Computed values

We ran HSE06 on Fe migration by the interstitial mechanism in ZrSiO4 in I41/amd (path: the lowest for long-range travel along one line, charge +3) (remark: the supercell may bias an open shell's anisotropy; not checked against measurements) and found that its slope of the migration barrier with tensile biaxial strain in the (001) plane is -54 meV/% and its slope of the migration barrier with tensile strain under uniaxial stress along [100] is -26 meV/%.